crystal & space group & method & result \\
\hline
copper hafnium telluride Cu4HfTe4 & I-42m & r2SCAN & ρ 7.05 g cm⁻³; energy relative to competing phases 39 meV atom⁻¹; E_coh 3.80 eV per atom \\
Sc2CS & R-3m & r2SCAN & ρ 3.65 g cm⁻³; energy relative to competing phases -62 meV atom⁻¹; E_coh 6.20 eV per atom \\
AlAgTeSe & Cc & r2SCAN+rVV10 & ρ 5.22 g cm⁻³; energy relative to competing phases 25 meV atom⁻¹; E_coh 3.57 eV per atom \\
TiMoRe2 intermetallic & Fm-3m & r2SCAN & ρ 14.23 g cm⁻³; energy relative to competing phases -30 meV atom⁻¹; E_coh 6.69 eV per atom; DOS(E_F) 0.32 per eV per atom \\
scandium tin oxide Sc2SnO2 & I4/mmm & r2SCAN & ρ 4.68 g cm⁻³; energy relative to competing phases 82 meV atom⁻¹; E_coh 6.08 eV per atom; DOS(E_F) 0.17 per eV per atom \\
Ti2SiN & P63/mmc & r2SCAN & ρ 4.68 g cm⁻³; E_coh 6.02 eV per atom; DOS(E_F) 0.323 per eV per atom \\
Cd2SnO4 & Pbam & r2SCAN+rVV10 & ρ 7.70 g cm⁻³; energy relative to competing phases -18 meV atom⁻¹; E_coh 4.12 eV per atom \\
AgZn2InTe4 & I-4 & r2SCAN+rVV10 & ρ 5.85 g cm⁻³; E_coh 2.80 eV per atom \\